Q: What does DFT-PBEsol give for the band of the twist of NH2 bonded to Hf and Si (one mode per cell) at the reacting site after the step N-H* + Hf(NEtMe)4 → N-Hf(NEtMe)3* + HNEtMe on β-Si3N4(0001) with NH2 and NH coverages of 6.0 and 6.0 nm⁻² (computational cell 1.5 nm² in area) (remark: not checked against measurements; the product may have lower forms)?
A: The out-of-plane IR intensity per cell is 1.0 km/mol.

Task: estimate the HSE06 ΔSCF on r2SCAN+rVV10 geometries result for an In atom (bonded to H and 3 Cl) of intact adsorbed InCl3 on Si(100)-(2×1), with one H on each dimer atom (coverage 0.85 per nm²) (remark: not checked against measurements; at best metastable, as a reacted form is lower; less sure, as electrons probably drifted into a level that the hole pulls down).
Answer: XPS chemical shift of In 3d5/2 vs. In bonded to 3 Cl in InCl3(g) -2.72 eV

Q: What does r2SCAN+rVV10 give for layered hexagonal (held flat) AlN with In on 25% of the cation sites, with the dopants confined to every second basal plane (stress-free, Al36In12N48 cell)?
A: The effective coordination number of Al is 4.3, the mean bond distance of Al to its bonded neighbours is 1.979 angstrom, the effective coordination number of In is 4.6, the mean bond distance of In to its bonded neighbours is 2.107 angstrom, the effective coordination number of N is 4.3 and the mean bond distance of N to its bonded neighbours is 2.003 angstrom.

Q: What does r2SCAN with HSE06 band edges give for Cl replacing O (Cl_O) in bixbyite Dy2O3 (chemical potentials referenced to the elemental phases) (remark: the guest's 4f shell is frozen; not checked against measurements)?
A: The defect formation energy E^f for a mid-gap Fermi level is 2.59 eV and the favored charge state for the Fermi level at the gap center is 1 e.

Q: What does DFT-r2SCAN give for interstitial Ru in wurtzite GaN (P63mc) (net spin 1 μB at charge +1 and 0 μB at charge 0, in a metastable form at charge 0) (remark: one charge is never the lowest (negative U); one charge would lose its carrier to a band; such values missed their lab check)?
A: The reorganisation energy λ for q = +1, starting at the q = 0 equilibrium geometry is 1.15 eV, the Huang–Rhys S of the final charge state +1 after a vertical transition at the geometry of charge state 0 is 57, the effective mode energy in charge state +1, one-dimensional +1/0 configuration coordinate is 18 meV, the effective mode energy in charge state 0, one-dimensional +1/0 configuration coordinate is 17 meV and the PL band width W(0 K) for hole capture by the 0 state is 0.35 eV.

Q: What does DFT-HSE06 give for N on O's site next to interstitial H in monoclinic ZrO2 (P21/c) (charge -1, spin 1/2, on the O site with 3 Zr at a mean 2.09 Å, about C1 symmetry, nucleus: Zr with 6 O at 2.13 to 2.28 Å, 1 N at 2.17 Å and 1 H at 2.41 Å, with the most spin) (remark: hardly checked against measurements for such a metal; this charge is never the stable one; much of the isotropic part may be the PAW potential's error; the isotropic part is numerically unsure by about 3 MHz; the orbital term is left out, and may be large; the isotropic part lacks core polarization)?
A: The ⁹¹Zr hyperfine interaction tensor eigenvalue closest to zero is 35.3 MHz, the A(⁹¹Zr) principal value (middle in magnitude) is 55.7 MHz and the ⁹¹Zr principal hyperfine coupling constant of largest magnitude is 69.0 MHz.

Q: What does r2SCAN-D4//ωB97X-D3(BJ) give for the gas-phase dissociation Hf(MeCp)2Me → Hf(MeCp)2 + CH3 (remark: not checked against measurements; a ground state's spin is unsure)?
A: The energy required to break the bond at T = 0 K is 3.06 eV.

Task: estimate the transition-state theory on rev-vdW-DF2//r2SCAN+rVV10 result for the reaction HfCp(NMe2)3 → Hf(C5H5)(NMe2)2* + NMe2* (HfCp(NMe2)3 = (cyclopentadienyl)tris(dimethylamido)hafnium) at a full inhibitor layer of pyridine (bound by pyridine → C5H4N* + ½ H2; 4.7 per nm²) on bare Cu(111) surface (surface cell area 1.48 nm², p = 10 Pa) (remark: not checked against measurements; a surface atom is drawn up, over an unknown barrier; from a constrained structure, not a true saddle; with estimated vibrations).
Answer: log10(k/s⁻¹) from the adsorbed state at 250 °C -23.0

Task: estimate the PBEsol on r2SCAN geometries result for the N knock-on in hexagonal AlN (P63mc, #186) (wurtzite lattice, 4 Al nearest neighbours, simulation cell of 192 atoms at 0 K, initial velocity at roughly 3° to [10-10] and 59° to the direction towards a bonded neighbour, along a line passing 0.5 Å from the Al atom 3.6 Å in front, a single 15.7 eV recoil event) (remark: not checked against measurements).
Answer: stored energy of the relaxed damage 8.67 eV

Q: What does LAK on r2SCAN geometries give for an In atom (bonded to 5 O and 1 H; to 6 O without the defect; 2.15 Å from the defect) at an O vacancy holding two H (charge 0; as two H on metals; the missing O was bonded to 2 In, 1 Ga and 1 Zn; nearest metals Ga at 1.7 Å, Zn at 2.1 Å, In at 2.5 Å, In at 2.8 Å and Ga at 2.9 Å) in amorphous InGaZnO4 of low density (5.53 g/cm³) (remark: such values missed their lab check, which had only other elements; a learned potential made the glass)?
A: The ¹¹⁵In nuclear quadrupole coupling constant (C_Q) is 142 MHz.

Task: estimate the rev-vdW-DF2//r2SCAN+rVV10 result for the reaction O-[C3H9Si]* + Hf(MeCp)2Me2 → O-Hf(MeCp)2Me* + [C3H9Si]Me (Hf(MeCp)2Me2 = dimethylbis(methylcyclopentadienyl)hafnium) at a full inhibitor layer of (dimethylamino)trimethylsilane (bound by SiMe3(NMe2) + H* → SiC3H9* + C2H7N; 2.8 per nm²) on non-crystalline SiO2 with 4.1 surface OH groups per square nanometer (1.45 nm² of surface per supercell) (remark: not checked against measurements; one patch of a glass that a learned potential made; the slab has a lower form).
Answer: final-state energy with products adsorbed, relative to reactants at infinite separation 0.13 eV and overall energy change of reaction from isolated reactants to isolated products -0.66 eV

Task: estimate the scalar-relativistic PBE0 result for an isolated pair of neutral Ag and Cd atoms (lowest electronic state found, head-on collision, by centre-of-mass energy) (remark: not checked against measurements).
Answer: r_min(E = 1000 eV) 0.709 angstrom and r_min(E = 3000 eV) 0.512 angstrom

Task: estimate the HSE06 on r2SCAN+rVV10 geometries result for V_O at the 180° domain wall parallel to (010) in the polar orthorhombic Pca2₁ phase of HfO2 (defect of charge +2 at the 3-coordinated O site (0.25, 0.75, 0.25) in paraelectric parent coordinates, one per 106 Å² of wall, tetragonal pattern unreversed, polar layers unshifted) (remark: not checked against measurements; a lower form on the path isn't counted; uncorrected for its images' field, which can attract the wall).
Answer: trapping energy of the defect at the domain wall, positive if attractive 0.338 eV

Task: estimate the r2SCAN+rVV10 result for a slab of hexagonal wurtzite AlN(0001) in contact on both sides with the N-terminated surface of short-circuited MoN(0001) electrodes (monodomain ferroelectric 8 cation layers thick, NiAs-type MoN constrained to its in-plane lattice, abrupt interfaces) (remark: not checked against measurements; an electrode reconstructed).
Answer: normal component of the electric field within the film (negative if directed against the polarisation) 4.4 MV/cm

Q: What does r2SCAN ΔSCF on r2SCAN+rVV10 geometries give for a surface Al atom (bonded to 2 O and F, and to C of the adsorbate; 0.9 Å below the adsorbate-free surface's top heavy atom) beside reacted AlMe3 (split into C2H6Al (on F) and CH3 (on Al)) on a-Al2O3 (7.2 F/nm²) (θ = 0.90 nm⁻²) (remark: its lab check passed, but had no case like this; one small patch, and a learned potential made the glass; the surface is metastable, as it has a lower form; other products may be lower)?
A: The EB(Al 2p3/2) − EB(substrate Al 2p3/2) is -0.46 eV, the initial-state term of ΔEB(Al 2p3/2) relative to the substrate line is -0.70 eV and the final-state component of the Al 2p3/2 CLS (referenced to the substrate line) is 0.24 eV.

Q: What does DFT-r2SCAN give for a freestanding 0.95-nm-thick (111)-oriented thin film of cubic Ag (Fm-3m, #225) (4-atomic-layer film with current flowing along [1-21] at 300 K) (remark: not checked against measurements)?
A: The ballistic conductance normalised to width is 10.9 G₀/nm, the Sharvin conductance per unit area is 0.892 ×10¹⁵ S/m², the Sharvin conductance per unit area relative to the bulk value is 1.03 and the relative conductivity σ/σ_bulk (constant-τ approximation, same τ for both) is 0.998.